formula & space group & system & theory & remark & substitutional energy [eV] \\
\hline
AgLaCaSi$_3$ & Fmmm, #69 & arsenic on the silicon site (site 1 of 2), 1 out of 12 & r2SCAN+SOC & doubtful: it includes the strain energy of another functional's geometry & -0.2 \\
VYO$_4$ & I4$_1$/amd, #141 & niobium on the vanadium site, 1 out of 6 & OFR2 & doubtful: it includes the strain energy of another functional's geometry & -0.1 \\
InPd$_3$ & Pm$\bar{3}$m, #221 & chromium on the indium site, 1 out of 8 & DFT (PBEsol) & - & 1.5 \\
ZrHfCTe & P$\bar{3}$m1, #164 & tantalum on the hafnium site, 1 out of 8 & BEEF-vdW & doubtful: it includes the strain energy of another functional's geometry & 1.2 \\
Mo$_4$TaSe$_{10}$ & P1, #1 & tungsten on the molybdenum site (site 3 of 4), 1 out of 8 & HSE06+D3(BJ) & - & 0.4 \\
orthorhombic perovskite AlScO$_3$ & - & lithium on the scandium site, 1 out of 8 & r2SCAN meta-GGA & - & 8.8 \\
TiBaO$_3$ & P2$_1$/m, #11 & scandium on the barium site, 1 out of 6 & r2SCAN+D3(BJ)-ATM & - & 0.4 \\
Sn$_4$Ge$_4$S$_3$Se$_5$ & Pm, #6 & chlorine on the selenium site (site 4 of 5), 1 out of 10 & vdW-DF3-opt1 & - & -0.2 \\
ZnPt$_9$Hf$_2$ & P4/mmm, #123 & copper on the platinum site (site 2 of 4), 1 out of 18 & r2SCAN+SOC & doubtful: it includes the strain energy of another functional's geometry & 0.7 \\
thortveitite (Sc$_2$Si$_2$O$_7$) & C2/m, #12 & niobium on the silicon site, 1 out of 8 & vdW-DF & doubtful: it includes the strain energy of another functional's geometry & 1.7 \\
Ca$_2$CoCuN$_2$ & No. 47 & Ni replacing Co, sublattice concentration 1/4 & PET-OMat-S (machine-learned potential) & - & -0.3 \\
GaIn$_7$Te$_4$Se$_4$ & Pm, #6 & phosphorus on the tellurium site (site 1 of 4), 1 out of 8 & PET-OMat-S (machine-learned potential) & doubtful: it includes the strain energy of another functional's geometry & 1.1 \\
CrN$_2$ & P6$_3$/mmc, #194 & niobium on the chromium site, 1 out of 18 & MACE-MPA-0 (machine-learned potential) & - & -0.4 \\
CuMo & P4/mmm, #123 & vanadium on the molybdenum site, 1 out of 16 & r2SCAN meta-GGA & - & -0.3 \\
TiSn$_2$O$_4$ & P4$_2$/mbc, #135 & arsenic on the titanium site, 1 out of 4 & r2SCAN meta-GGA & - & 7.4 \\
SrMgAuAg & R3m & Hf substituting for Sr, 1 in 13 & r2SCAN+SOC & doubtful: it includes the strain energy of another functional's geometry & 2.0 \\